DD-RSH-CAM predicts that the point defect Znᵢ in cubic C (Fd3̄m) has a distance from the Zn atom to its nearest neighbour, C (charge +2) of 1.73 Å, a distance from the Zn atom to its nearest neighbour, C (charge 0) of 1.72 Å, a distance from the Zn atom to its nearest neighbour, C (charge -1) of 1.75 Å and a distance from the Zn atom to its nearest neighbour, C (charge -2) of 1.77 Å.